Simulation summary

Q: What does ωB97M(2)//PBE0-D3(BJ) give for the gas-phase reaction Sn(dmae)2 → Sn(dmae) + dmae (dmae: 2-dimethylaminoethoxo) (remark: not checked against measurements)?
A: The BDE_298 is 402.7 kJ mol⁻¹.

Q: What does r2SCAN-D4//PBE0-D3(BJ) give for the gas-phase reaction Ge(SiH3)Cl3 → Ge(SiH3)Cl2 + Cl?
A: The BDE_298 is 369.9 kJ mol⁻¹.

Task: estimate the ωB97M-V//PBE0-D3(BJ) result for the gas-phase reaction Zr(SiCl3)Cl3 → ZrCl3 + SiCl3 (remark: not checked against measurements).
Answer: BDE_298 235.6 kJ mol⁻¹, reaction Gibbs free energy at 298 K and 1 bar 183 kJ mol⁻¹, reaction Gibbs free energy at 500 K and 1 bar 144 kJ mol⁻¹ and reaction Gibbs free energy at 700 K and 1 bar 105 kJ mol⁻¹

Q: What does r2SCAN-D4//PBE0-D3(BJ) give for the gas-phase reaction MgCp2(NMe3) → MgCp2 + NMe3 (remark: not checked against measurements)?
A: The BDE_298 is 14.4 kJ mol⁻¹.

Q: What does ωB97M(2)//PBE0-D3(BJ) give for the gas-phase reaction AlEt2Cl → AlEt2 + Cl (remark: not checked against measurements)?
A: The BDE_298 is 513.9 kJ mol⁻¹.

Task: estimate the PBE0-D3(BJ) result for the gas-phase reaction Al(iPr)3 → Al(iPr)2 + iPr (remark: not checked against measurements).
Answer: BDE_298 276.4 kJ mol⁻¹ and entropy of reaction, ΔS_rxn (T = 298 K, P = 1 bar) 187 J/(mol K)

Q: What does ωB97M-V//PBE0-D3(BJ) give for the gas-phase reaction MoCpEt(CO)3 → MoCp(CO)3 + Et?
A: The BDE_298 is 175.1 kJ mol⁻¹, the reaction Gibbs free energy at 298 K and 1 bar is 114 kJ mol⁻¹, the reaction Gibbs free energy at 500 K and 1 bar is 72 kJ mol⁻¹ and the reaction Gibbs free energy at 700 K and 1 bar is 31 kJ mol⁻¹.

Q: What does r2SCAN-D4//PBE0-D3(BJ) give for the gas-phase reaction SiMe(OMe)3 → Si(OMe)3 + Me?
A: The BDE_298 is 374.7 kJ mol⁻¹.

Task: estimate the r2SCAN-D4//PBE0-D3(BJ) result for the gas-phase reaction BiH2(OEt) → BiH2 + OEt (remark: not checked against measurements).
Answer: BDE_298 213.6 kJ mol⁻¹

Task: estimate the r2SCAN-D4//PBE0-D3(BJ) result for the gas-phase reaction BF2(OH) → BF2 + OH (remark: not checked against measurements).
Answer: BDE_298 604.8 kJ mol⁻¹

Q: What does r2SCAN-D4//PBE0-D3(BJ) give for the gas-phase reaction YBr3 → YBr2 + Br (remark: not checked against measurements)?
A: The BDE_298 is 453.2 kJ mol⁻¹.

Q: What does PBE0-D3(BJ) give for the gas-phase reaction LaCp3(PH3) → LaCp3 + PH3 (remark: not checked against measurements)?
A: The BDE_298 is 51.1 kJ mol⁻¹ and the entropy of reaction, ΔS_rxn (T = 298 K, P = 1 bar) is 139 J/(mol K).

Task: estimate the PBE0-D3(BJ) result for the gas-phase reaction BiH2Et → BiH2 + Et (remark: not checked against measurements).
Answer: BDE_298 186.6 kJ mol⁻¹ and entropy of reaction, ΔS_rxn (T = 298 K, P = 1 bar) 174 J/(mol K)

Q: What does r2SCAN-D4//PBE0-D3(BJ) give for the gas-phase reaction SbH2(SiH3) → SbH2 + SiH3?
A: The BDE_298 is 228.3 kJ mol⁻¹.

Q: What does ωB97M(2)//PBE0-D3(BJ) give for the gas-phase reaction NbCl4(NMe2) → NbCl4 + NMe2 (remark: not checked against measurements)?
A: The BDE_298 is 255.3 kJ mol⁻¹.

Q: What does CCSD(T)//PBE0-D3(BJ) give for the gas-phase reaction Hf(CH2tBu)Cl3 → HfCl3 + CH2tBu (remark: not checked against measurements)?
A: The BDE_298 is 310.3 kJ mol⁻¹.